Simulation summary

Crystal  Space group  Case  Functional  Remark  Electron effective mass [m_e]
Lu₂O₆PtZn  C2/m, monoclinic  fixed La₂ZnPtO₆ cell  DFT-HSE06  -  1.44
FGaS  P3m1, trigonal  under an applied pressure of 2 GPa  rVV10  -  0.26
Se₃Y₂  P-3m1, trigonal  +1.5% shear deformation between [1-100] and [0001]  DFT (LDA)  doubtful  0.37
Lu₂O₅Se  Aem2, orthorhombic  -  r2SCAN+D3(BJ)  -  1.63
O₁₂Se₄SnTi  P-1, triclinic  -  DFT-PBEsol  -  2.26
BeMn₃Te₄  P-4m2, tetragonal  under uniaxial strain of +1.5% in the [110] direction  DFT-PBEsol  -  4.69
PtS₄Sn  P2/m, monoclinic  -  DFT (LDA)  doubtful: it relaxed to a cell whose proportions differ from the given one's by over 8%  0.47
WMoS3Te  -  sheet  optB88-vdW  -  0.47
Al₃As₃Ga₄P₄  Imm2, orthorhombic  -  DFT-PBEsol  -  0.37
CsCu2P  I41/amd  at 0.5 GPa  GLLB-SC  -  0.52
C₄H₁₀O  P1, triclinic  -  TM  -  1.84
layered CrLiO₂  R-3m, rhombohedral  under uniaxial strain of +1.6% in the [0001] direction  DFT-r2SCAN  not the ground state  1.19
Cs2CdSbH  P21/m  on the lattice of Cs2CdAsH  DFT-PBEsol  -  0.52
C2H2Cl4  P21/c  -  r2SCAN+D3(BJ)  doubtful  6.57
AgKO₂  Pmmm, orthorhombic  -3% biaxial strain parallel to (001), zero out-of-plane strain  SCAN  -  0.73
B₂O₇Pb₂Si  P-42₁m, tetragonal  -  DFT-r2SCAN  -  1.03